Calculated properties

- Ge₃Te₄ (R3̄m, No. 166): rVV10 B_0 33 GPa
- Zn₆Te₅S (Cm, No. 8): PET-OMat-S+D3(BJ) (machine-learned potential) B_0 26 GPa
- Ta₂VGe₆ (C222, No. 21): DFT-PBEsol B_0 160 GPa
- YRhPtAu (Pmmm): PET-OMAD-S (machine-learned potential) B_0 162 GPa
- MnFeIrSn (Pmmm, No. 47): DFT-r2SCAN B_0 164 GPa
- Sr₃In₂SnGe (Imm2, No. 44): DFT-HSE06 B_0 37 GPa
- YAlWS₆ (P312, No. 149): DFT-PBEsol B_0 73 GPa
- Pb₄CdSe₅ (R3̄m, No. 166): PET-OMAD-S (machine-learned potential) B_0 51 GPa
- Cs₂K₂GaI₅ (C2, No. 5): DFT-PBEsol B_0 11 GPa
- TaAgAl (Imma, No. 74): MACE-MPA-0 (machine-learned potential) B_0 150 GPa
- LaNi₃Zn₂ (Cmmm, No. 65): MACE-MPA-0 (machine-learned potential) B_0 95 GPa
- Sc₃AlSi₂ (Immm, No. 71): optPBE-vdW B_0 91 GPa
- YPtZnAl2 (I4mm): DFT-HSE06 B_0 100 GPa
- YGaN₂ (P4̄m2, No. 115): AM05 B_0 131 GPa
- TiWCu (P4/nmm, No. 129): PET-MAD-S 1.6 (machine-learned potential) B_0 169 GPa
- YSc₃C₂Te₂ (P3m1, No. 156): SevenNet-0 (machine-learned potential) B_0 90 GPa
- Sr₂Ag₂HfSe₅ (C2/m, No. 12): PET-MAD-S 1.6 (machine-learned potential) B_0 57 GPa
- Lu4P3Sb (Cmmm): DFT-r2SCAN B_0 86 GPa
- SrMgRh₂N₂ (P4/mmm, No. 123): HSE12s B_0 112 GPa
- Mg₃BeSe₂Te₂ (R3m, No. 160): PET-OMat-S+D3(BJ) (machine-learned potential) B_0 47 GPa
- MgPb₂Sn₂Te₅ (Imm2, No. 44): DFT-PBEsol B_0 46 GPa
- Nb₄Au₃ (P6/mmm, No. 191): DFT-PBEsol B_0 201 GPa
- ScSb₃SeTe₅ (Pm, No. 6): PET-OMat-S+D3(BJ) (machine-learned potential) B_0 34 GPa
- SrScGa (P4/nmm, No. 129): DFT-PBEsol B_0 40 GPa
- Sc₄NiIr₃ (I4/mmm, No. 139): PET-OMat-S (machine-learned potential) B_0 145 GPa
- ZrRhSi (Pnma, No. 62): DFT-PBEsol B_0 195 GPa
- LaLuP₂ (P4/mmm, No. 123): DFT-HSE06 B_0 82 GPa
- CsSnGaF₆ (P1, No. 1): DFT-r2SCAN B_0 21 GPa
- Bi₃GaO (Pm3̄m, No. 221): MACE-MPA-0 (machine-learned potential) (remark: doubtful: the cell is unstable against strain in DFT) B_0 73 GPa
- Li₂CdSnS₃Se (Cm, No. 8): DFT-PBEsol B_0 39 GPa
- BaZnAsI (R3̄m, No. 166): rVV10 B_0 25 GPa
- MgYZr₂C (P4/mmm, No. 123): DFT-PBEsol B_0 104 GPa